First-principles data

## monoclinic Ga2O3, hafnium–hydrogen defect pair (Hf_Ga–H_i), charge 0, on the Ga site with 6 O at 1.94 to 2.07 Å, atom: Hf with 1 H at 2.04 Å and 6 O at 2.04 to 2.26 Å, part of the defect
r2SCAN ΔSCF results
remark: such values missed their lab check, which had only other elements; the frozen core may make Hf's shifts 10 to 20% too large
core-level Hf 4f binding-energy shift (relative to Hf on Ga's site at charge +1): -0.70 eV
initial-state part of the Hf 4f shift (relative to Hf on Ga's site at charge +1): -0.51 eV
final-state (screening) part of the Hf 4f shift (relative to Hf on Ga's site at charge +1): -0.19 eV

## InP, beryllium–nitrogen defect pair (Be_In–N_P), charge +2, Cs symmetry, local vibrational mode: the 4th highest of 9 found about its light atoms
DFT-r2SCAN results
harmonic wavenumber: 371 cm-1
harmonic wavenumber (¹⁵N in place of ¹⁴N at the defect's N): 370 cm-1

## amorphous Ga-Zn-O with Ga:Zn = 1:1, O atom (bonded to 2 Ga and 1 Zn; 2.87 Å from the defect) at an O vacancy (charge 0; the missing O was bonded to 2 Ga and 1 Zn; nearest metals Ga at 1.7 Å, Zn at 1.9 Å, Ga at 2.9 Å, Ga at 3.0 Å and Ga at 3.6 Å)
DFT-r2SCAN results
remark: not checked against measurements; a learned potential made the glass; includes a lasting rearrangement of the glass; with the core hole its sign may differ
initial-state O 1s binding-energy shift (relative to its element's mean in the defect-free film): -0.10 eV
initial-state O 1s binding-energy shift (relative to the same atom without the defect): 0.17 eV

## h-BN [P63/mmc], aluminum–carbon defect pair (Al_B–C_B), at the measured lattice, charge 0, spin 1/2, about C1 symmetry, nucleus: N with 1 C at 1.40 Å and 2 B at 1.43 to 1.46 Å, 1.4 Å from the atom with the most spin
r2SCAN on HSE06 geometries results
quadrupole coupling eQVzz/h of ¹⁴N: 2.10 MHz
net spin on the atom (in its Voronoi cell): 0.026 electrons

## α-cristobalite SiO2(101) with 4.9 single silanols per nm², reaction O-BH2* + NH3 → O-BH(NH2)* + H2 (co-reactant's ligand exchange; following O-H* + BH3 → O-BH2* + H2; the grafted B is bonded to one O of the surface), 1.63 nm² cell
r2SCAN+rVV10 results
remark: not checked against measurements
adsorption energy before reaction (negative if bound): -1.34 eV
reaction energy (from the separated reactants to the separated products): -1.36 eV
reaction energy (from the separated reactants to the adsorbed products, before desorption): -1.39 eV
desorption energy of the gaseous product: 0.04 eV

## reaction Rh(acac)(cod)* → Rh(cyclo[CH2CH2CHCHCH2CHCHCH])(acac)* + H* on Rh(211) precovered with 7.9 O per nm², 1.78 nm² cell, acac: acetylacetonate, cod: 1,5-cyclooctadiene
rev-vdW-DF2 results
remark: this method missed its lab check on clean surfaces' barriers; the surface itself rearranges; the barrier may be too high, as the path starts above the reactants' lowest state
activation barrier from the adsorbed reactant: 1.16 eV

## TiSi2 [Cmcm], Sb on Si's site, the lowest of the inequivalent sites
optB86b-vdW on r2SCAN geometries results
remark: not checked against measurements
solution energy (against bulk Sb and bulk Si): 1.61 eV

## isolated Cl adatom on Ag(110)
DFT-PBEsol results
remark: not checked against measurements
adsorption energy from the free atom (negative if bound): -3.365 eV

## Si on C's site near the interface of nitrided SiO2 on the polar faces of 4H-SiC, 3.8 Å into the 4H-SiC from interface 1, the Si face, (0001), of 4H-SiC against nitrided SiO2, at a site bonded to 4 Si
TASK results
remark: one site in one model; the same calculation in HSE06 missed its lab check
effective correlation energy U (charge +1): 0.54 eV

## dangling bond of N3≡Ga• type near the SiO2 interface with both polar faces of Al0.25Ga0.75N, 0.6 Å into the Al0.25Ga0.75N from interface 1, the metal face, (0001), of Al0.25Ga0.75N against SiO2, total charge 0, reaction: among the atoms of Ga-H + HF, a step that breaks Ga-H and O-H and forms Al-F, Ga-O, Ga-O and H-H
DFT-HSE06 results
remark: one path at one site in one model; a more direct path may be much lower; may include a change elsewhere in the stack; more than one step, with one saddle converged; not checked against measurements
forward barrier: 0.88 eV
reverse barrier: 0.28 eV

## diamond cubic Si [Fd-3m], N on Si's site next to Se on Si's site, charge 0, spin 1/2, about C3v symmetry, nucleus: Si with 4 Si at 2.35 to 2.41 Å, 5.91 Å from the atom with the most spin, mean of 6 alike
r2SCAN on HSE06 geometries results
remark: the cell is far too small for this state; sensitive to the k-mesh
net spin on the atom (in its Voronoi cell): 0.008 electrons

## interstitial H in amorphous Sn-Zn oxide (Sn:Zn = 1:1), charge +1, as a hydroxyl whose O is bonded to Zn at 2.05 Å, Zn at 2.12 Å, Sn at 2.21 Å, with the next O 1.7 Å from H
DFT-r2SCAN results
remark: a learned potential made the glass; this method's wavenumbers just missed their lab check
harmonic O-H stretch wavenumber: 3193 cm-1
O-H bond length: 0.992 Å
Bader charge of H: 0.61 e

## La,Ta co-doped antipolar orthorhombic Pbca HfO2 with 6.25% La and 6.25% Ta on the cation sites, in-plane lattice fixed to the polar phase's (001) plane at -2% biaxial strain, most stable orientation of this phase, one Hf28La2Ta2O64 special quasirandom structure
DFT (LDA) results
remark: not checked against measurements
shortest edge of the pseudocubic cell: 4.917 Å
middle edge of the pseudocubic cell: 5.099 Å
longest edge of the pseudocubic cell: 5.202 Å

## wurtzite AlN [P63mc], Zr on Al's site next to interstitial H, charge 0
DFT-r2SCAN results
remark: such values missed their lab check, which had only other elements
initial-state Al 2p binding-energy shift from the perfect crystal (mean over 2 atoms 2.3 Å from the defect's centre): -0.04 eV
initial-state Al 2p binding-energy shift from the perfect crystal (mean over 2 atoms 2.8 Å from the defect's centre): 0.11 eV
initial-state Al 2p binding-energy shift from the perfect crystal (one atom 3.3 Å from the defect's centre): 0.05 eV
initial-state Al 2p binding-energy shift from the perfect crystal (one atom 3.5 Å from the defect's centre): -0.03 eV
initial-state Al 2p binding-energy shift from the perfect crystal (one atom 4.5 Å from the defect's centre): -0.23 eV
initial-state Al 2p binding-energy shift from the perfect crystal (one atom 4.7 Å from the defect's centre): -0.16 eV

## pristine wurtzite ZnO(10-10), surface Zn atom (bonded to 2 O, and to 2 F of the adsorbate; 0.2 Å above the adsorbate-free surface's top heavy atom) beside intact adsorbed MoF6, at a coverage of 0.75/nm²
PBEsol ΔSCF on r2SCAN+rVV10 geometries results
remark: its lab check passed, but had no case like this; its calibration, in a metal, may not carry over; at best metastable, as a reacted form is lower; a bond of the surface opens
core-level Zn 2p3/2 binding energy (from the vacuum level of the adsorbate-free surface, calibrated to one measured line): 1026.89 eV

## Ti2AlC [P63/mmc], bound Ar–vacancy pair, with the vacancy on the Al site,, Ar coordination: 6 Ti + 6 Al
DFT-r2SCAN results
remark: not checked against measurements
binding energy of interstitial Ar to the vacancy (positive if they attract, without zero-point energy): 3.69 eV
binding energy of interstitial Ar to the vacancy (positive if they attract, with zero-point energy): 3.71 eV

## zircon-type HfSiO4, boron–yttrium defect pair (B_Si–Y_Hf), spin-1/2 center with charge -1, near-Cs symmetry
DD-PBE0 on HSE06 geometries results
net spin on all the B atoms: -0.01 electrons
net spin on all the Hf atoms: 0.00 electrons
net spin on all the O atoms: 1.00 electrons
net spin on all the Si atoms: 0.00 electrons
net spin on all the Y atoms: 0.01 electrons

## nonpolar o-phase (Pbcn) Hf0.5Zr0.5O2 (110) film with 4 layers of metal ions and vacuum on both sides, indexed with a = 5.0 Å, b = 5.7 Å, c = 5.2 Å, alternating Hf/Zr layers, coverage of 2 H2O per 39 Å² surface cell on each side
one-shot HSE06 on r2SCAN+rVV10 orbitals and geometries results
remark: this method missed its lab check; sensitive to the arrangement of H; the k-mesh can miss a band edge
ionisation energy (from the bulk band edge, mean of both faces): 8.16 eV

## amorphous Ga-Zn-O with Ga:Zn = 2:1, O atom (bonded to 3 Ga; 3.63 Å from the defect) at interstitial H (charge -1; as a hydroxyl; nearest metals Ga at 2.4 Å, Zn at 2.5 Å, Zn at 2.7 Å, Ga at 3.2 Å and Ga at 3.2 Å)
DFT-r2SCAN results
remark: such values missed their lab check; a learned potential made the glass; metals trap two of the electrons
quadrupole coupling C_Q of ¹⁷O: 6.00 MHz
field-gradient asymmetry η: 0.09

## Cu [Fm-3m], (111) cleavage through a layer of substitutional In on Cu sites, In coverage of the plane 18.09 atoms nm⁻² or 1 per primitive 1×1 cell, no net cell charge, cleavage through a 2.06 Å interlayer gap
r2SCAN+rVV10 on r2SCAN geometries results
remark: not checked against measurements
relaxed work of separation (both faces together): 1.708 J/m²

## pristine Ir(111), ordered monolayer of the alkyne C20H38 (R-C≡CH → RCC* + ½ H2, R = octadecyl), grafting density 3.93 molecules/nm², 1 per simulation cell
rev-vdW-DF2 results
remark: not checked against measurements; a thicker slab probably binds a little more strongly
reaction energy per molecule (from the uncoated surface and the gas, negative if favourable): -3.21 eV
reaction energy per area (from the uncoated surface and the gas, negative if favourable): -12.6 eV/nm²

## gas-phase reaction Sn(iPr-amd)2 → Sn(iPr-amd) + iPr-amd, iPr-amd: N,N'-diisopropylacetamidinato
a collision-limit estimate on PBE0-D3(BJ) results
remark: not checked against measurements
log10 of an upper bound on the high-pressure rate constant in s⁻¹ (400 °C): -0.3

## Ni [Fm-3m], under (110)[001] shear, all other stress components relaxed
DFT-PBEsol results
remark: past the first instability in PBEsol
strain energy (at 32.4% shear strain): 394.9 meV/atom
strain energy (at 33.2% shear strain): 406.5 meV/atom
strain energy (at 35% shear strain): 420.6 meV/atom

## short-circuited CoAl(110)/ZrO2(001)/CoAl(110) capacitor with a ferroelectric Pca2_1 film, thickness 8 cation planes, CsCl-structured CoAl strained in plane to the ferroelectric, atomically sharp interfaces, monodomain, polarization with respect to the cubic fluorite phase
PBEsol with a finer k-mesh on r2SCAN+rVV10 geometries results
remark: the same calculation in r2SCAN+rVV10 missed its lab check; the electrode is strained by up to 6.5%; sensitive to spin; includes any change in the interface's bonding
change in the electron barrier on polarization switching (pointing away from the electrode minus toward it): -1.06 eV